crystal	system	method	remark	result
Ir(111) with no preadsorbed species	band of the antisymmetric C-H stretch of CH3 bonded to Pt (6 modes per cell) at the reacting site after the step Pt(MeCp)Me3 → C9H15Pt* + H* (Pt(MeCp)Me3 dissociates at a C-H bond of the ring's methyl), supercell cross-section 1.0 nm²	PBEsol	such values missed their lab check in r2SCAN+rVV10; the product may have lower forms	intensity-weighted harmonic frequency ΣI_iω_i/ΣI_i 3051 cm^-1
heavily doped InSb (F-43m) with 3.12% substitution of In by C ([C] = 4.5×10²⁰ cm⁻³)	neutral dopants in a periodic supercell, lattice constants fixed at the undoped r2SCAN+rVV10 values, without SOC	LAK on r2SCAN geometries	not checked against measurements; its carriers are neither clearly free nor bound; the conduction band edge is ill-defined	dopant-induced shift of the lowest split conduction-band-edge level in the minority spin channel -0.646 eV; spectral weight, lowest split CBM level (minority spin) 46 %; dopant-induced shift ΔE of the second-lowest sublevel of the minority-spin conduction-band edge 0.332 eV; 2nd-lowest Ec sublevel spectral weight (minority spin) 44 %
Dy/F co-substituted rutile TiO2 (1 Ti-site Dy and 1 O-site F per 16 f.u.)	most stable of the configurations tested, unstressed, monoclinic Cm, axes as in ideal rutile with a ≤ b	PBEsol on r2SCAN+rVV10 geometries	not checked against measurements; the rutile cell can't hold a distortion that may lower it	avg. Ti Born effective charge (BEC, aa component) 5.91 e; average Born effective charge of Ti along the b axis 5.88 e; average Born effective charge of Ti along the c axis 7.23 e; avg. Dy Born effective charge (BEC, aa component) 4.27 e; average Born effective charge of Dy along the b axis 4.18 e; average Born effective charge of Dy along the c axis 5.06 e
cubic diamond (carbon)	pair made of a substitutional sulfur dopant and a substitutional beryllium dopant, most stable geometry for each charge state	HSE06	-	ΔEf (q = -1, EF = E_VBM) at a hydrostatic volume change ΔV/V0 = -1.5% 490 meV; ΔEf (q = -1, EF = E_VBM) at a hydrostatic volume change ΔV/V0 = +1.5% -484 meV; formation energy shift for q = -1 at EF = EV under -2% in-plane biaxial strain on (001), energetically preferred orientation 860 meV; formation energy shift for q = -1 at EF = EV under +2% in-plane biaxial strain on (001), energetically preferred orientation -1681 meV; change in defect formation energy at -1% strain under uniaxial stress along [110] for charge state -1, most favorable orientation, Fermi level at the VBM 172 meV; change in defect formation energy at +1% strain under uniaxial stress along [110] for charge state -1, most favorable orientation, Fermi level at the VBM -551 meV
freestanding (10-10)-oriented film of wurtzite ZnO (P63mc, 6 cation layers thick)	1 Be (on Zn) per 34 Å² 2×1 cell, clean faces, dopants at the film centre	LDA on r2SCAN+rVV10 geometries	not checked against measurements	solution energy (taking up wurtzite BeO and giving off wurtzite ZnO) 0.567 eV per Be; size of the change in the vacuum-level discontinuity caused by doping 0.06 eV
SiH2I–I bond-breaking step SiH2I2* → SiH2I* + I* on Si-terminated NiSi2(111) with 1.7 PF3 nm⁻² preadsorbed	cell cross-section 1.15 nm^2	rev-vdW-DF2	this method missed its lab check on clean surfaces' barriers; any barrier to entering the layer is left out; only an estimate, as no saddle converged	transition-state energy relative to the gas-phase reactant -0.47 eV
4H-carborundum	pair made of vanadium substituting for silicon and magnesium substituting for silicon, 4H polytype, charge +1, spin 1, on the hexagonal site of Si and the quasi-cubic site of Si, about Cs symmetry, nucleus: C with 3 Si at 1.84 to 1.86 Å and 1 Mg at 2.13 Å, with the most spin, mean of 2 alike	r2SCAN on HSE06 geometries	-	Voronoi spin population of the atom 0.414 electrons
Mg substituting for Ru in amorphous Ru50Ti50	arithmetic mean over sites	RPBE on r2SCAN geometries	not checked against measurements; a learned potential made the glass; sites were chosen for an easy hop of the host's atom	defect-pair binding energy with a neighbouring V_Ru (positive: attractive, negative: repulsive) -0.14 eV